Computed values

| Formula | Symmetry | Theory | Result | experiment |
|---|---|---|---|---|
| Au2Na9Sb4 | R-3m | r²SCAN | mass per unit volume 4.13 g cm⁻³; formation energy ΔEcp relative to the most competing phases 34 meV/atom; cohesive energy (E_coh) 2.30 eV per atom; density of states at the Fermi energy 0.36 per eV per atom | - |
| cubic perovskite TlMnCl3 | Pm-3m | r²SCAN linear response | spin-wave bandwidth (linear response) 24 meV; Curie-Weiss temperature from linear response -251 K; spin-wave speed c from linear-response exchange parameters 10.6 km s⁻¹ | Curie-Weiss temperature = -231 K (powder, fit above 160 K) |